| Crystal | Space group | Method | Hill-averaged shear modulus G_H [GPa] | VRH-averaged elastic modulus E [GPa] | Single-crystal elastic constant C11 [GPa] | Single-crystal elastic constant C12 [GPa] | Single-crystal elastic constant C44 [GPa] | Poisson's ratio (Hill) |
|---|---|---|---|---|---|---|---|---|
| TiMo2Al | F-43m | PET-OMat-S (machine-learned potential) | 46.60 | 128.3 | 199.2 | 161.4 | 83.86 | 0.377 |